DFT results

[r2SCAN] non-crystalline InGaZnO4, O atom (bonded to 2 In and 2 Ga; 3.97 Å from the defect) at an O vacancy holding one H (charge -1; as H on metal; the missing O was bonded to 3 In and 1 Zn; nearest metals Zn at 1.6 Å, In at 1.9 Å, In at 2.4 Å, In at 2.4 Å and Ga at 3.5 Å) (remark: not checked against measurements; a learned potential made the glass; metals trap two of the electrons, and in HSE06 such forms are almost never as stable as charge +1; without the cell's charged background, about 0.2 eV higher per unit of positive charge; with the core hole its sign may differ): ΔEB(O 1s, initial state) with respect to the pristine-film O average = 0.32 eV, initial-state O 1s core-level binding energy shift relative to the same atom in the defect-free structure = -0.28 eV